Calculated properties

an orthorhombic perovskite AlO3Sc(001) slab (9.9 Å thick) was studied in MS2, where its electron affinity χ equals 2.6 eV.